crystal & symmetry & case & theory & remark & result \\
\hline
Na4Ag4GaAl7O16 & P1 & (011) surface & r2SCAN & may be polar & surface energy 1.33 J m-2 \\
potassium metaantimonate & R$\bar{3}$, rhombohedral & - & DD-r2SCANH with spin-orbit coupling & - & DD-r2SCANH minimum direct gap minus fundamental gap 0.18 eV \\